Calculated properties

We ran DFT (LDA) on cubic cadmium difluoride and found that its electron effective mass is 0.37 m_e. Measurements on it find an electron mass of 0.4 m_e.

We ran DFT (LDA) on B1 rubidium iodide and found that its electron effective mass is 0.30 m_e. Measurements on it find an electron mass of 0.72 m_e (polaron mass, cyclotron resonance).

When rhombohedral TlYTe2 (R-3m) (at the lattice parameters of KYTe2) is calculated with DFT (LDA) (remark: doubtful: the gap is so narrow that the bands may be inverted), the electron effective mass is 0.56 m_e.

We ran PW91 on trigonal ScGaAlN3 (P3m1) (at the lattice parameters of ScInAlN3) and found that its electron effective mass is 0.46 m_e.